Computed values

ZnGeN2 in R3m by PBE+D3(BJ) -> Hill shear modulus 75.70 GPa, VRH Young's modulus 195.4 GPa, second-order elastic constant C11 273.7 GPa, second-order elastic constant C12 114.0 GPa, second-order elastic constant C13 78.86 GPa, second-order elastic constant C33 309.1 GPa
LiCuCl₂ in No. 31 by PET-OMAD-S (machine-learned potential) -> Hill shear modulus 7.69 GPa, VRH Young's modulus 21.60 GPa
cubic zirconium oxide by PBE -> Hill shear modulus 116.3 GPa, VRH Young's modulus 300.1 GPa, second-order elastic constant C11 529.9 GPa, second-order elastic constant C12 92.82 GPa, second-order elastic constant C44 74.11 GPa [measured: Young's modulus = 200 GPa (cubic, ceramic, 293 K), C11 = 410 GPa (cubic, single crystal, Y2O3-stabilised, 4-20 wt% Y2O3), C12 = 110 GPa (cubic, single crystal, Y2O3-stabilised, 4-20 wt% Y2O3), C44 = 60 GPa (cubic, single crystal, Y2O3-stabilised, 4-20 wt% Y2O3); ZrO2 (monoclinic, P21/c): shear modulus = 96 GPa (polycrystal, 298 K)]
Ga₂AlPAs₂ in No. 44 by GFN1-xTB (tight binding) -> Hill shear modulus 32.63 GPa, VRH Young's modulus 82.96 GPa, Poisson's ratio (Voigt–Reuss–Hill average) 0.271, theoretical Vickers hardness (H_v, empirical model) 4.927 GPa, isotropic aggregate V_P 4.960 km/s, polycrystalline shear wave velocity 2.778 km/s
InGaAlAs₃ in No. 156 by PET-OMAD-S (machine-learned potential) -> Hill shear modulus 30.52 GPa, VRH Young's modulus 78.24 GPa, second-order elastic constant C11 101.0 GPa, second-order elastic constant C12 42.43 GPa, second-order elastic constant C13 31.26 GPa, second-order elastic constant C33 126.7 GPa
Sr2Ge in P63/mmc by SevenNet-0 (machine-learned potential) -> Hill shear modulus 4.91 GPa, VRH Young's modulus 13.94 GPa, second-order elastic constant C11 40.22 GPa, second-order elastic constant C12 39.27 GPa, second-order elastic constant C13 17.88 GPa, second-order elastic constant C33 38.25 GPa
Ga2SeS in P63mc by PET-MAD-S 1.6+D3(BJ) (machine-learned potential) -> Hill shear modulus 21.64 GPa, VRH Young's modulus 54.20 GPa, second-order elastic constant C11 110.0 GPa, second-order elastic constant C12 31.00 GPa, second-order elastic constant C13 10.49 GPa, second-order elastic constant C33 44.16 GPa
ordered AlSe₀.₅S₀.₅ in No. 31 by SevenNet-0 (machine-learned potential) (remark: doubtful: it relaxed to a cell whose proportions differ from the given one's by over 8%) -> Hill shear modulus 11.26 GPa, VRH Young's modulus 28.09 GPa, Poisson's ratio (Voigt–Reuss–Hill average) 0.247, isotropic aggregate V_P 3.502 km/s, polycrystalline shear wave velocity 2.030 km/s, Θ_D (elastic) 229.2 K
Cs₂TiBrI₅ in No. 107 by PET-OMAD-S (machine-learned potential) -> Hill shear modulus 6.60 GPa, VRH Young's modulus 16.81 GPa, second-order elastic constant C11 23.24 GPa, second-order elastic constant C12 5.00 GPa, second-order elastic constant C13 9.16 GPa, second-order elastic constant C33 18.04 GPa
Sr2MnCoO6 in P4/mmm by PET-OMat-S (machine-learned potential) -> Hill shear modulus 69.26 GPa, VRH Young's modulus 174.7 GPa, second-order elastic constant C11 191.4 GPa, second-order elastic constant C12 90.74 GPa, second-order elastic constant C13 89.61 GPa, second-order elastic constant C33 175.8 GPa
wurtzite indium monoantimonide in No. 186 by LDA (remark: doubtful) -> Hill shear modulus 21.05 GPa, VRH Young's modulus 54.86 GPa, second-order elastic constant C11 76.48 GPa, second-order elastic constant C12 36.39 GPa, second-order elastic constant C13 24.86 GPa, second-order elastic constant C33 92.59 GPa [measured: InSb (zincblende, F-43m): shear modulus = 24.2 GPa (isotropic polycrystal average), Young's modulus = 61.9 GPa (isotropic polycrystal average)]
CdZn₂Se₃ in No. 156 by PBEsol -> Hill shear modulus 22.49 GPa, VRH Young's modulus 59.95 GPa, second-order elastic constant C11 93.14 GPa, second-order elastic constant C12 42.65 GPa, second-order elastic constant C13 39.58 GPa